Q: What does r2SCAN give for BaYCuSe₃ (space group Cmcm)?
A: The high-frequency dielectric constant is 6.77.

Task: estimate the HSE06 result for Li₄MgSeS₂ (space group R3m).
Answer: ΔHf -1.4 eV/atom